1. GaAlAs2 (P3m1), Al_{As}[0] (next to 3 Al and 1 Ga), biaxially strained by -0.8% in the (0001) plane, supercell of 36 atoms, pure-element chemical potentials: PBE+D3 (remark: doubtful: it includes the strain energy of another functional's geometry) E_f 3.31 eV
2. TaWSSe3 (P3m1), v_{W}[0], supercell size: 24 atoms, reference: pure elements: PET-OMAD-S (machine-learned potential) (remark: doubtful: it includes the strain energy of another functional's geometry) E_f 4.98 eV
3. orthorhombic tridymite (silica) (C2221), v_{O}[0] (site 2 of 3), 36 atoms per supercell: PBEsol mean radial displacement of the defect's first coordination shell (positive outward) -0.473 Å
4. Ni2AlAs (Pmc21), (010) surface, 16.7 Å film: MACE-MPA-0 (machine-learned potential) surface energy γ 0.88 J/m²
5. (111) CuAl3 surface (Pm-3m), 4.5 Å slab: LDA (remark: doubtful) near-Fermi-level density of states (DOS, window half-width ≈ 0.2 eV) 0.666 states/eV per atom
6. In2GaAsP2 (Cc), (010) surface, 18.5 Å film: r2SCAN+D3(BJ) surface energy γ 0.84 J/m²
7. Sn (tin) (P63/mmc), P_{Sn} (site 1 of 2), 12.5% P-doped: AM05 (remark: doubtful) near-Fermi-level density of states (DOS, window half-width ≈ 0.4 eV) 0.207 states/eV per atom
8. Al7P2As5 (R3m), neutral P vacancy (site 1 of 2), 56-atom cell: r²SCAN (remark: doubtful: the moment doesn't fit the electron count, so bands are partly filled on this k-mesh) total magnetic moment per cell 0.778 Bohr magnetons, max. atomic spin moment ms 0.057 Bohr magnetons
9. Ni2MnGa (I4/mmm), (100) surface, 3.8 Å film: PBE mean nearest-neighbour (NN) spacing 2.447 Å, film thickness (nucleus to nucleus) 2.251 Å, smallest interatomic separation 2.447 Å
10. Al2SbBi (P4mm): optB88-vdW cell volume per atom 29.3 Å³/atom
11. ScAl5N6 (R3), v_{N}[0] (site 1 of 4), 24 atoms per supercell: LDA theoretical max. energy gap near EF 2.745 eV, theoretical electronic gap between occupied and empty levels 0.000 eV
12. MoSeTe (P-3m1), sheet, 1 layer: PBE0@PBE theoretical E_gap 2.50 eV
13. (0001) Cu2Al3 surface (P-3m1), 10.0 Å slab: LDA (remark: doubtful) near-Fermi-level density of states (DOS, window half-width ≈ 0.2 eV) 0.375 states/eV per atom
14. rhombohedral antimony triiodide, As_{Sb}, 1 in every 8 substituted: r2SCAN+D3(BJ) cell parameter a 7.409 Å, c 20.78 Å, average distance from the dopant site to its 6 nearest neighbors 2.883 Å, relative variation of the volume per atom -1.193 %
15. LaRu2As2 (I4/mmm): r²SCAN near-Fermi-level density of states (DOS, window half-width ≈ 0.4 eV) 0.501 states/eV per atom
16. (110) Mg2AuCd surface (Fm-3m), 9.4 Å slab: WC (remark: doubtful: it includes the strain energy of another functional's geometry) surface energy γ 0.75 J/m²